Computed values

cubic indium(III) oxide, complex of substitutional Mg on the In site and substitutional Sn on the In site (Mg_{In}–Sn_{In}), charge +1, spin 1/2, on the In site with 6 O at a mean 2.18 Å and the In site with 6 O at a mean 2.19 Å, about C1 symmetry, nucleus: In with 5 O at 2.09 to 2.19 Å, 2.6 Å from the atom with the most spin; DD-PBE0 on HSE06 geometries (remark: the isotropic part lacks core polarization); isotropic ¹¹⁵In hyperfine coupling a: -181 MHz; axial ¹¹⁵In hyperfine coupling b (A∥ = a + 2b): 1.16 MHz